Simulation summary

1. orthorhombic Cd4SSe2Te (Pmm2, no. 25): r2SCAN+rVV10 (remark: doubtful: it includes the strain energy of another functional's geometry) formation enthalpy -0.58 eV/atom
2. monoclinic Nb2TiHfSi4 (Pm, no. 6): LAK (remark: doubtful: it includes the strain energy of another functional's geometry) formation enthalpy -0.66 eV/atom
3. monoclinic CoPdSi (Pm, no. 6): SevenNet-0 (machine-learned potential) formation enthalpy -0.54 eV/atom
4. Li2S3 (Cmc21): PET-MAD-S 1.6 (machine-learned potential) formation enthalpy -0.84 eV/atom